When triclinic Hg₃Sb₂F₁₂ [No. 2] is calculated with r²SCAN+D4, the E_f is -2.08 eV atom⁻¹. We ran r²SCAN on trigonal LaCeTaO₆ [No. 150] and found that its E_f is -3.55 eV atom⁻¹. When monoclinic Hg₄SiS₆ [No. 9] is calculated with HSE06, the E_f is -0.38 eV atom⁻¹. When hexagonal CaYbIn₄ [No. 187] is calculated with r²SCAN, the E_f is -0.58 eV atom⁻¹. We ran r²SCAN on CsAu3Ge [P4mm] and found that its E_f is -0.20 eV atom⁻¹. We ran r²SCAN+D4 on orthorhombic HgI₃ [No. 59] and found that its E_f is -0.21 eV atom⁻¹. We ran r²SCAN+rVV10 on hexagonal Li₃HSe [No. 194] and found that its E_f is -0.99 eV atom⁻¹. We ran r²SCAN+rVV10 on monoclinic Tl₂SnCl₄F₂ [No. 12] and found that its E_f is -1.69 eV atom⁻¹. When NaAuTe2 [P21/c] is calculated with r²SCAN+rVV10, the E_f is -0.35 eV atom⁻¹. We ran r²SCAN on monoclinic Na₂CaB₂O₅ [No. 5] and found that its E_f is -2.49 eV atom⁻¹. When orthorhombic K₃WOHS₄ [No. 31] is calculated with r²SCAN+rVV10, the E_f is -1.31 eV atom⁻¹. We ran r²SCAN on orthorhombic RbLiIBr [No. 63] and found that its E_f is -1.73 eV atom⁻¹.